Calculated properties

Calculations on orthorhombic perovskite SmScO3 (100) with r²SCAN yield a specific surface energy of 1.4 J/m².

With r²SCAN, we obtain for CaRhIn2 (041) (Cmcm, orthorhombic) a specific surface energy of 0.9 J/m².

Calculations on InAl2BiSb2 (0001) (P3m1, trigonal) with r²SCAN+rVV10 yield a specific surface energy of 0.7 J/m².

With r²SCAN+rVV10, we obtain for BaV2O6 (001) (C2/m, monoclinic) a specific surface energy of 0.4 J/m².

Calculations on a (01-11)-oriented surface of low quartz (SiO2) with r²SCAN yield a specific surface energy of 1.3 J/m². As measured, SiO2 (quartz, P3121) has a mean surface energy of 0.78 J/m² (powder).

Calculations on BaSnO2S (001) (P4/mmm, tetragonal) with r²SCAN+rVV10 (remark: perhaps lowered by a distortion) yield a specific surface energy of 0.5 J/m².

With r²SCAN, we obtain for Fe3Rh2Ir3 (104) (P4/mmm, tetragonal) a specific surface energy of 2.3 J/m².

Calculations on the (210) surface of BeAl2S4 (Fd-3m) with r²SCAN yield a specific surface energy of 0.7 J/m².